First-principles data

Formula & Symmetry & System & Theory & Remark & Result \\
\hline
NbVSi & Pnma & (001)-oriented surface, t$_{film}$ = 15.7 Å & HSEsol & - & calculated band gap 0.0 eV \\
Cs$_4$RhO$_4$ & I4/m & - & SCAN+rVV10 & not the ground state & electron effective mass 2.83 m_0 \\
Sr$_3$MgN & R$\bar{3}$m & P$_\text{N}$, 1 out of 7 & r2SCAN+D4 & - & substitution energy E$_{sub}$ -0.9 eV \\
OsBiSe & P21/c & (010) surface, 12.8 Å film & rev-vdW-DF2 & - & electron affinity (EA) 4.5 eV \\
CoNi$_2$Cu$_2$Al$_5$ & P4mm & (110)-oriented surface, t$_{film}$ = 4.1 Å & PBEsol & - & surface energy 1.7 J/m² \\
Ag$_2$Pt$_2$AlGa & Pm & - & PBEsol & - & average volume per atom 15 Å^3/atom \\
KTcCl$_3$ & Cc & neutral V$_\text{K}$ (site 1 of 2), 40-atom cell, chemical potentials of the pure elements & PET-OMat-S (machine-learned potential) & - & energy of formation 2.1 eV \\
SrYCuSe$_3$ & P2$_1$/m & As$_\text{Se}$ (next to 1 Cu), 1 out of 12 & r²SCAN & - & a-axis length 8.609 Å; b-axis lattice constant 4.061 Å; lattice constant c 9.068 Å; average distance from the impurity site to its closest neighbour 2.404 Å; volume change per atom 0.510 % \\
Na$_3$Sr$_3$P$_2$Sb & P31m & Si$_\text{P}$, 1 out of 6 & PBEsol & - & total spin magnetic moment of the cell 0.925 μB; maximum site-projected spin moment 0.147 μB \\
Ga2Se3 & C2/m & sheet, 1 layer & r2SCAN+D3(BJ) & - & electron effective mass 0.21 m_0 \\
Ni6In2Sn3Sb & Pmm2 & - & r²SCAN & - & DOS within ~0.4 eV of E$_F$ 0.553 states/eV per atom; VRH shear modulus G 49.74 GPa; VRH Young's modulus 131.4 GPa; VRH Poisson's ratio 0.321; longitudinal sound velocity v$_l$ (polycrystalline) 4.684 km s⁻¹; polycrystalline shear wave velocity 2.405 km s⁻¹ \\
Li$_4$Mn$_2$Br$_7$Cl & Imm2 & pair in the middle configuration & PBEsol+DMFT & - & maximum dynamically screened moment of a d shell in the paramagnetic state 4.872 μB; max. instantaneous d moment 4.885 μB \\
B11 TiAu & - & (100)-oriented surface, t$_{film}$ = 5.0 Å & HSE06 & - & DOS within ~0.2 eV of E$_F$ 0.992 states/eV per atom \\
KTlI$_2$ & R$\bar{3}$m & - & HSEsol & - & calculated band gap 3.7 eV \\
Pb$_3$Hf$_2$SnO$_9$ & P3m1 & P$_\text{O}$ (site 2 of 3), 1 out of 18 & TASK & doubtful: the moment doesn't fit the electron count, so bands are partly filled on this k-mesh & calculated widest DOS gap near the Fermi level E$_F$ 1.575 eV; calculated electronic gap between occupied and empty levels 0.000 eV \\
α-As$_2$Te$_3$ & C2/m & Cr$_\text{Te}$ (site 3 of 3), 1 out of 18 & r2SCAN+D3(BJ) & - & mean distance between the dopant and its 3 nearest neighbours 2.678 Å; volume change per atom -3.155 % \\
Ta$_2$Co$_3$Ru & R$\bar{3}$m & - & PBEsol & - & DOS within ~0.4 eV of E$_F$ 1.387 states/eV per atom; spin polarization P close to the Fermi level -2.51 %; maximum site-projected spin moment 0.136 μB \\
LaSe$_2$ & Immm & - & PBEsol & - & calculated smallest valence-to-conduction band gap at the same k-point 1.105 eV \\
Ta$_{10}$Nb$_3$ & P$\bar{1}$ & - & r2SCAN-L & - & DOS within ~0.4 eV of E$_F$ 1.352 states/eV per atom \\
PtRh$_2$S$_4$ & I4$_1$/amd & neutral Xe$_\text{i}$, 28-atom cell, chemical potentials of the pure elements & PBEsol & - & energy of formation 7.2 eV \\
IrAsTe & P21/c & - & TM & doubtful: the gap is so narrow that the bands may be inverted & electron effective mass 0.50 m_0 \\
CaAg$_2$ZnF$_8$ & C2/m & - & HSE03 & - & DOS within ~0.4 eV of E$_F$ 0.395 states/eV per atom \\
Bi$_2$Sb$_2$Se$_3$Te$_3$ & - & atomically thin sheet & HSE06 & - & valence band maximum below the vacuum level 5.7 eV \\
Hf$_2$CuSi$_4$ & Cmcm & (001)-oriented surface, t$_{film}$ = 7.3 Å & PBEsol & - & work function Φ 4.4 eV \\